Calculated properties

When a surface Co atom (bonded to 6 Si, and to N of the adsorbate; 0.5 Å below the adsorbate-free surface's top heavy atom; one of 2 alike) beside reacted NF3 (split into N (on Co and Si) and 3 × F (on Si)) on clean Si-Co-Si trilayer-terminated CoSi2(111) (adsorbed at an areal density of 0.91/nm²) is calculated with PBEsol ΔSCF on r2SCAN+rVV10 geometries (remark: its lab check passed, but had no case like this; other products may be lower), the ΔEB(Co 2p3/2) relative to the substrate line is -0.35 eV.

When a surface Co atom (bonded to H and 9 Co; level with the adsorbate-free surface's top heavy atom; one of 2 alike) beside reacted SiH(NMe2)3 (split into C6H18N3Si (on Co) and H (on Co)) on clean Co(0001) surface (adsorbed at an areal density of 1.19/nm²) is calculated with RPBE ΔSCF on r2SCAN+rVV10 geometries (remark: its lab check passed, but had no case like this; other products may be lower; about the mean of a spin-split line), the ΔEB(Co 2p3/2) relative to the substrate line is -0.15 eV.